At the rev-vdW-DF2//r2SCAN+rVV10 level, H2 adsorbed on Si(100)-(2×1), with one H on each dimer atom, carrying the product of MoOCl4 → MoOCl3* + Cl* (opening one of the surface's Si-Si bonds) (supercell area of 1.18 nm²) (remark: not checked against measurements; the precursor's own reaction is doubtful) shows an energy of molecular adsorption, with negative values meaning bound of -0.05 eV.